{"formula": "LaZnGa", "sg": "P63/mmc", "case": "r2SCAN structure", "xc": "r2SCAN + Boltzmann transport with a constant relaxation time", "remark": "this method missed its lab check on Hall coefficients for a constant mean free path; the mean Hall coefficient's sign depends on the scattering that is assumed", "ordinary weak-field Hall coefficient at 295 K (negative if electron-like) (field along a) [×10⁻¹⁰ m³/C]": 1.63, "ordinary weak-field Hall coefficient at 295 K (negative if electron-like) (field along c) [×10⁻¹⁰ m³/C]": 9.82, "ordinary weak-field Hall coefficient at 295 K (negative if electron-like) (averaged over directions) [×10⁻¹⁰ m³/C]": 4.36}
{"formula": "YHg3", "sg": "P63/mmc", "case": "r2SCAN structure", "xc": "r2SCAN with spin–orbit coupling + Boltzmann transport with a constant mean free path", "remark": "the same calculation in r2SCAN missed its lab check; the mean Hall coefficient's sign depends on the scattering that is assumed", "ordinary weak-field Hall coefficient at 295 K (negative if electron-like) (field along a) [×10⁻¹⁰ m³/C]": -1.53, "ordinary weak-field Hall coefficient at 295 K (negative if electron-like) (field along c) [×10⁻¹⁰ m³/C]": 1.52, "ordinary weak-field Hall coefficient at 295 K (negative if electron-like) (averaged over directions) [×10⁻¹⁰ m³/C]": -0.516}
{"formula": "L10 TiGa", "case": "relaxed using the r2SCAN functional", "xc": "PBEsol + Boltzmann transport with a constant mean free path", "remark": "the same calculation in r2SCAN missed its lab check", "ordinary weak-field Hall coefficient at 295 K (negative if electron-like) (field along a) [×10⁻¹⁰ m³/C]": -0.009, "ordinary weak-field Hall coefficient at 295 K (negative if electron-like) (field along c) [×10⁻¹⁰ m³/C]": -0.281, "ordinary weak-field Hall coefficient at 295 K (negative if electron-like) (averaged over directions) [×10⁻¹⁰ m³/C]": -0.100}
{"formula": "low-temperature Ni3Sn2", "case": "r2SCAN-optimized geometry with lattice parameters b < a < c", "xc": "r2SCAN + Boltzmann transport with a constant mean free path", "remark": "this method missed its lab check; the bands' parts of the mean Hall coefficient nearly cancel, so unequal scattering could change even its sign", "ordinary weak-field Hall coefficient at 295 K (negative if electron-like) (field along a) [×10⁻¹⁰ m³/C]": 1.16, "ordinary weak-field Hall coefficient at 295 K (negative if electron-like) (field along b) [×10⁻¹⁰ m³/C]": 2.81, "ordinary weak-field Hall coefficient at 295 K (negative if electron-like) (field along c) [×10⁻¹⁰ m³/C]": 0.027, "ordinary weak-field Hall coefficient at 295 K (negative if electron-like) (averaged over directions) [×10⁻¹⁰ m³/C]": 1.33}
{"formula": "Na2Tl", "sg": "C2221, #20", "case": "crystal structure from r2SCAN, cell edges a, c, b in order of increasing length", "xc": "r2SCAN with spin–orbit coupling + Boltzmann transport with a constant mean free path", "remark": "the same calculation in r2SCAN missed its lab check; its Fermi surface is small, so slight doping could change this greatly", "ordinary weak-field Hall coefficient at 295 K (negative if electron-like) (field along a) [×10⁻¹⁰ m³/C]": 0.954, "ordinary weak-field Hall coefficient at 295 K (negative if electron-like) (field along b) [×10⁻¹⁰ m³/C]": -91.7, "ordinary weak-field Hall coefficient at 295 K (negative if electron-like) (field along c) [×10⁻¹⁰ m³/C]": -102, "ordinary weak-field Hall coefficient at 295 K (negative if electron-like) (averaged over directions) [×10⁻¹⁰ m³/C]": -64.3}
{"formula": "TaNi2Te3", "sg": "P21/m", "case": "r2SCAN structure, axes b < a < c", "xc": "r2SCAN with spin–orbit coupling + Boltzmann transport with a constant mean free path", "remark": "the same calculation in r2SCAN missed its lab check; without dispersion, so weakly bound layers or chains may lie too far apart; the mean Hall coefficient's sign depends on the scattering that is assumed; so anisotropic that a polycrystal's value can lie far from the mean; numerically unsure, as it hardly conducts in one direction", "ordinary weak-field Hall coefficient at 295 K (negative if electron-like) (averaged over directions) [×10⁻¹⁰ m³/C]": 12.8}
{"formula": "LaPtSn", "sg": "P-62m, #189", "case": "relaxed using the r2SCAN functional", "xc": "PBEsol + Boltzmann transport with a constant relaxation time", "remark": "the same calculation in r2SCAN missed its lab check on Hall coefficients for a constant mean free path; the mean Hall coefficient's sign depends on the scattering that is assumed; so anisotropic that a polycrystal's value can lie far from the mean", "ordinary weak-field Hall coefficient at 295 K (negative if electron-like) (field along a) [×10⁻¹⁰ m³/C]": -0.197, "ordinary weak-field Hall coefficient at 295 K (negative if electron-like) (field along c) [×10⁻¹⁰ m³/C]": 9.07, "ordinary weak-field Hall coefficient at 295 K (negative if electron-like) (averaged over directions) [×10⁻¹⁰ m³/C]": 2.89}
{"formula": "Lu4NiGa12", "sg": "Im-3m, #229", "case": "relaxed using the r2SCAN functional", "xc": "r2SCAN with spin–orbit coupling + Boltzmann transport with a constant relaxation time", "remark": "the same calculation in r2SCAN missed its lab check on Hall coefficients for a constant mean free path; the mean Hall coefficient's sign depends on the scattering that is assumed", "ordinary weak-field Hall coefficient at 295 K (negative if electron-like) [×10⁻¹⁰ m³/C]": -5.70}
{"formula": "LaB2C2", "sg": "P4/mbm, #127", "case": "relaxed using the r2SCAN functional", "xc": "r2SCAN with spin–orbit coupling + Boltzmann transport with a constant mean free path", "remark": "the same calculation in r2SCAN missed its lab check", "ordinary weak-field Hall coefficient at 295 K (negative if electron-like) (field along a) [×10⁻¹⁰ m³/C]": -3.02, "ordinary weak-field Hall coefficient at 295 K (negative if electron-like) (field along c) [×10⁻¹⁰ m³/C]": -3.24, "ordinary weak-field Hall coefficient at 295 K (negative if electron-like) (averaged over directions) [×10⁻¹⁰ m³/C]": -3.09}
{"formula": "ThCr2Si2-type BaRu2As2", "sg": "I4/mmm, #139", "case": "relaxed using the r2SCAN functional", "xc": "PBEsol + Boltzmann transport with a constant mean free path", "remark": "the same calculation in r2SCAN missed its lab check", "ordinary weak-field Hall coefficient at 295 K (negative if electron-like) (field along a) [×10⁻¹⁰ m³/C]": 6.36, "ordinary weak-field Hall coefficient at 295 K (negative if electron-like) (field along c) [×10⁻¹⁰ m³/C]": -5.41, "ordinary weak-field Hall coefficient at 295 K (negative if electron-like) (averaged over directions) [×10⁻¹⁰ m³/C]": 2.44}
{"formula": "L12 LaPd3", "case": "relaxed using the r2SCAN functional", "xc": "PBEsol + Boltzmann transport with a constant mean free path", "remark": "the same calculation in r2SCAN missed its lab check", "ordinary weak-field Hall coefficient at 295 K (negative if electron-like) [×10⁻¹⁰ m³/C]": 1.20}
{"formula": "YPb3", "sg": "Pm-3m, #221", "case": "relaxed using the r2SCAN functional", "xc": "r2SCAN with spin–orbit coupling + Boltzmann transport with a constant mean free path", "remark": "the same calculation in r2SCAN missed its lab check", "ordinary weak-field Hall coefficient at 295 K (negative if electron-like) [×10⁻¹⁰ m³/C]": 7.95}
{"formula": "Rb2Hg7", "sg": "P-3m1, #164", "case": "relaxed using the r2SCAN functional", "xc": "HSE06 + Boltzmann transport with a constant mean free path", "remark": "the same calculation in r2SCAN missed its lab check", "ordinary weak-field Hall coefficient at 295 K (negative if electron-like) (field along a) [×10⁻¹⁰ m³/C]": -3.01, "ordinary weak-field Hall coefficient at 295 K (negative if electron-like) (field along c) [×10⁻¹⁰ m³/C]": 2.25, "ordinary weak-field Hall coefficient at 295 K (negative if electron-like) (averaged over directions) [×10⁻¹⁰ m³/C]": -1.26}
{"formula": "La5Ni6In11", "sg": "Cmmm, #65", "case": "r2SCAN cell and atomic positions, with b > a > c", "xc": "r2SCAN + Boltzmann transport with a constant relaxation time", "remark": "this method missed its lab check on Hall coefficients for a constant mean free path; so anisotropic that a polycrystal's value can lie far from the mean", "ordinary weak-field Hall coefficient at 295 K (negative if electron-like) (field along a) [×10⁻¹⁰ m³/C]": -1.04, "ordinary weak-field Hall coefficient at 295 K (negative if electron-like) (field along b) [×10⁻¹⁰ m³/C]": 16.0, "ordinary weak-field Hall coefficient at 295 K (negative if electron-like) (field along c) [×10⁻¹⁰ m³/C]": -1.74, "ordinary weak-field Hall coefficient at 295 K (negative if electron-like) (averaged over directions) [×10⁻¹⁰ m³/C]": 4.40}
{"formula": "Lu5NiPb3", "sg": "P63/mcm, #193", "case": "relaxed using the r2SCAN functional", "xc": "r2SCAN + Boltzmann transport with a constant mean free path", "remark": "this method missed its lab check", "ordinary weak-field Hall coefficient at 295 K (negative if electron-like) (field along a) [×10⁻¹⁰ m³/C]": -6.08, "ordinary weak-field Hall coefficient at 295 K (negative if electron-like) (field along c) [×10⁻¹⁰ m³/C]": -0.678, "ordinary weak-field Hall coefficient at 295 K (negative if electron-like) (averaged over directions) [×10⁻¹⁰ m³/C]": -4.28}
{"formula": "Ru3Al2B2", "sg": "Cmmm, #65", "case": "r2SCAN cell and atomic positions, with b > a > c", "xc": "LAK + Boltzmann transport with a constant relaxation time", "remark": "the same calculation in r2SCAN missed its lab check on Hall coefficients for a constant mean free path", "ordinary weak-field Hall coefficient at 295 K (negative if electron-like) (field along a) [×10⁻¹⁰ m³/C]": 1.74, "ordinary weak-field Hall coefficient at 295 K (negative if electron-like) (field along b) [×10⁻¹⁰ m³/C]": 2.28, "ordinary weak-field Hall coefficient at 295 K (negative if electron-like) (field along c) [×10⁻¹⁰ m³/C]": 4.08, "ordinary weak-field Hall coefficient at 295 K (negative if electron-like) (averaged over directions) [×10⁻¹⁰ m³/C]": 2.70}